DFT results

## baddeleyite (O2Zr), titanium-vacancy pair (TiZr–VO), charge -1, spin 1/2, on the O site with 3 Zr at a mean 2.09 Å, about C1 symmetry, nucleus: Zr with 6 O at 2.04 to 2.29 Å, 3.36 Å from the atom with the most spin
PBEsol on HSE06 geometries results
remark: hardly checked against measurements for such a metal; the isotropic part is numerically unsure by about 3 MHz; the isotropic part lacks core polarization
a_iso(⁹¹Zr): 9.85 MHz

## ordered Hf0.5Zr0.5O2 in Pc, #7, scandium-vacancy pair (ScHf–VO), polar orthorhombic phase, Hf and Zr in alternate (001) planes, charge 0, spin 1/2, on the O site with 2 Hf and 1 Zr at a mean 2.11 Å, about C1 symmetry, nucleus: Zr with 6 O at 2.02 to 2.22 Å, with the most spin
PBEsol on HSE06 geometries results
remark: the isotropic part is numerically unsure by about 3 MHz; the isotropic part lacks core polarization
a_iso(⁹¹Zr): -73.7 MHz